solid Ir2(cod)2(OEt)2, 2 formula units per primitive cell of the P2/c molecular crystal | rev-vdW-DF2 | average Ir-O bond distance 2.088 Å | average Ir-C bond distance 2.102 Å | mean bridged Ir-Ir distance 2.852 Å | minimum intermolecular H–H distance 2.20 Å | minimum intermolecular C–C distance 3.38 Å | min. intermol. C-H dist. 2.91 Å